Calculated properties

With PBE0-D3(BJ)/SMD//B3LYP-D4, we obtain for the Ge-Ge bond scission of the Ge model cluster Ge(GeH3)2(OH)-GeH3 by H3O⁺-mediated acid hydrolysis in water (1 M etchant, +3 explicit H2O, direct reaction, no adduct formed) (remark: this method missed its lab check; probably too high, as the hydronium must stay beside the bond) a ΔG(separated reactants → reactant complex) at 25 °C of 9.6 kJ mol⁻¹, a Gibbs free energy of the TS relative to separated reactants, Ge-O formation with Ge-Ge cleavage and H transfer, at 25 °C of 164.6 kJ mol⁻¹ and a ΔG of the product complex vs. separated reactants (25 °C) of 31.9 kJ mol⁻¹. With r2SCAN+rVV10, we obtain for the reaction O-H* + O-Mg(C5H5)* → (O)2Mg* + CpH (later ligand exchange; following O-H* + MgCp2 → O-Mg(C5H5)* + CpH; the grafted Mg is bonded to two O and one OH of the surface) on hydroxylated monoclinic-phase HfO2(001) at 7.6 bridging OH per nm² (cell area 1.06 nm²) a net charge on the reacting H atom from Hirshfeld population analysis of the transition state of 0.07 e, a net charge on the reacting Mg atom from Hirshfeld population analysis of the transition state of 0.44 e, a position of the slab's highest filled level on the vacuum scale following the reaction and release of any volatile product of -6.25 eV, a lowest unoccupied energy level of the product slab with respect to vacuum, without any gaseous by-product of -2.14 eV and an outward dipole moment change Δμ per cell after the reaction step, relative to the surface before it, excluding any gas-phase product of 0.61 e Å. Calculations on an interstitial Fe atom in zinc-blende BAs (charge state +1, 3 unpaired electrons, free-carrier scattering neglected, defect concentration 1 × 10²⁰ cm⁻³) with HSE06 (partly with r2SCAN force constants) + T-matrix and Boltzmann transport (remark: the same calculation in r2SCAN missed its lab check on dopants that give free carriers; leaves out scattering by the defect's spin or reorientation; rough, as its electronic state depends on the k-points) yield a κL at 200 K of 197 W/(m K), a κL at 400 K of 113 W/(m K) and a κL at 600 K of 88.5 W/(m K). With r2SCAN with HSE06 band edges, we obtain for an interstitial Pt atom in cubic La2O3 (using elemental reference phases for the atomic chemical potentials) (remark: a lower state may be missing; not checked against measurements) a defect formation energy E^f for a mid-gap Fermi level of 2.46 eV and a favoured charge state with the Fermi energy at the middle of the band gap of 0.00 e. Calculations on SiH2I2 on the fluorinated (111) surface of bixbyite In2O3 carrying 3.4 bridging F atoms per nm² (molecular adsorption, coverage 0.56 nm⁻²) with ωB97M-V//r2SCAN+rVV10 (remark: not checked against measurements; partly dissociated, with a bond stretched by over 18%; at best metastable, as a reacted form is lower in r2SCAN+rVV10; a bond of the surface opens) yield a ΔE_ads (negative means binding) of -1.90 eV. Calculations on an ordered alloy with Mn substituting for 1 of 8 Ga atoms in GaAs in F-43m (charge-neutral Ga7MnAs8 cell with F-43m symmetry, under [111] uniaxial tensile stress, remaining stresses zero) with DFT-r2SCAN yield a magnetic moment per 16-atom cell at 12.5% tensile strain of 4.05 μB, a magnetic moment per 16-atom cell at 15% tensile strain of 4.07 μB, a magnetic moment per 16-atom cell at 16.6% tensile strain of 4.09 μB, a magnetic moment per 16-atom cell at 17.5% tensile strain of 4.09 μB, a magnetic moment per 16-atom cell at 18.8% tensile strain of 4.11 μB and a magnetic moment per 16-atom cell at 20% tensile strain of 4.47 μB. Calculations on monolayer boron phosphide on a polar monolayer of CuInP2Se6 (2×2 on 1×1 cells, the polar layer strained to fit, as the polar layer's dipole switches from away from boron phosphide to toward it) with rev-vdW-DF2 (remark: not checked against measurements; sensitive to the choice of valence shells) yield a change in total energy per unit area of -1.38 meV/Å^2. Calculations on the reaction Ir(cyclo[CCH2CH2CHCHCH2CH2CH])(MeCp)* → Ir(MeCp)* + cyclo[CCH2CH2CHCHCH2CH2CH]* on Ir(111) precovered with 3.7 N per nm² (supercell area of 1.61 nm²) with RPBE//rev-vdW-DF2 (remark: DFT didn't follow the whole path; the clean surface's cell may differ in width; the clean surface's value is doubtful) yield a transition-state energy relative to that on the clean surface, both referenced to the gas phase of 1.09 eV.